We ran DD-r2SCAN on a N_O-Zr_Al pair in alpha-Al2O3 (R-3c, no. 167) (charge-state-specific ground-state geometry) (remark: the supercell may bias an open shell's anisotropy; not checked against measurements) and found that its formation energy shift per percent of tensile biaxial (001) strain, q = +1, at EF = EV is -301 meV/%, its strain derivative of the defect formation energy for uniaxial stress along [100] (tensile strain positive), charge state +1, EF at the VBM, minimum over defect orientations is -126 meV/% and its formation energy change per unit tensile strain under [100] uniaxial stress, highest value over orientations, q = +1, EF at the valence band maximum is -94 meV/%. We ran HSEsol on a Mg_Al-Si_Al pair in rhombohedral LaAlO3 (charge-state-specific ground-state geometry) (remark: rough, as the host's stress is far from linear; the supercell may bias an open shell's anisotropy; not checked against measurements) and found that its formation energy shift per percent of tensile biaxial (001) strain, q = +2, at EF = EV is -159 meV/%, its strain derivative of the defect formation energy for uniaxial stress along [100] (tensile strain positive), charge state +2, EF at the VBM, minimum over defect orientations is -39 meV/% and its formation energy change per unit tensile strain under [100] uniaxial stress, highest value over orientations, q = +2, EF at the valence band maximum is -13 meV/%. We ran DD-r2SCAN on a C_O-Y_Zr pair in monoclinic ZrO2 (charge-state-specific ground-state geometry) (remark: the supercell may bias an open shell's anisotropy; not checked against measurements) and found that its formation energy shift per percent of tensile biaxial (001) strain, q = +2, at EF = EV is -154 meV/% and its slope of defect formation energy vs. tensile strain, uniaxial stress along [100], charge +2, Fermi level at the valence band edge is -1 meV/%. When a Ca_Ga-H_i pair in beta-Ga2O3 (charge-state-specific ground-state geometry) is calculated with HSEsol (remark: the supercell may bias an open shell's anisotropy; not checked against measurements), the formation energy shift per percent of tensile biaxial (001) strain, q = +1, at EF = EV is -229 meV/% and the slope of defect formation energy vs. tensile strain, uniaxial stress along [100], charge +1, Fermi level at the valence band edge is -63 meV/%. We ran DFT (r2SCAN) on a Lu_Hf-Cu_i pair in monoclinic HfO2 (charge-state-specific ground-state geometry) (remark: the supercell may bias an open shell's anisotropy; not checked against measurements) and found that its formation energy shift per percent of tensile biaxial (001) strain, q = +1, at EF = EV is -206 meV/% and its slope of defect formation energy vs. tensile strain, uniaxial stress along [100], charge +1, Fermi level at the valence band edge is -100 meV/%. We ran DFT (r2SCAN) on a Zr_Si-Zr_Si pair in alpha-quartz SiO2 (charge-state-specific ground-state geometry) (remark: the supercell may bias an open shell's anisotropy; depends on the cell's size; not checked against measurements) and found that its formation energy shift per percent of tensile biaxial (001) strain, q = +1, at EF = EV is -101 meV/%, its strain derivative of the defect formation energy for uniaxial stress along [100] (tensile strain positive), charge state +1, EF at the VBM, minimum over defect orientations is -81 meV/% and its formation energy change per unit tensile strain under [100] uniaxial stress, highest value over orientations, q = +1, EF at the valence band maximum is -3 meV/%. When a C_O-Y_Hf pair in ordered Hf0.5Zr0.5O2 (Pc, no. 7) (ordered alloy, ground-state structure in each charge state) is calculated with DD-r2SCAN (remark: the pair may not be bound; the supercell may bias an open shell's anisotropy; not checked against measurements), the formation energy shift per percent of tensile biaxial (001) strain, q = -2, at EF = EV is -251 meV/% and the slope of defect formation energy vs. tensile strain, uniaxial stress along [100], charge -2, Fermi level at the valence band edge is -35 meV/%.